Computed values

PET-MAD-S 1.6+D3(BJ) (machine-learned potential) run on TiPbCl6 (space group R3), ultrathin sheet, 2 layers finished: cleavage energy = 0.19 J m⁻²
PBE+D3(BJ) run on HgCd2Cl6 (space group C2/m), ultrathin sheet, 2 layers finished: cleavage energy = 0.20 J m⁻²